First-principles data

When aluminum incorporated on the silicon sublattice in beta-Si3N4 (P6_3/m) (charge state q = 0, spin S = 1/2) is calculated with HSE06 (remark: its small supercell probably lowers the symmetry), the d_Al–N (3 nearest N) is 1.81 Å, the longitudinal force constant ΦL(Al–N) for the 3 N atoms nearest to Al is 14.4 eV/Å², the interatomic distance r(Al–N) to the 4th closest N atom is 1.90 Å and the spring constant along the line from aluminum to the 4th closest nitrogen atom is 9.6 eV/Å².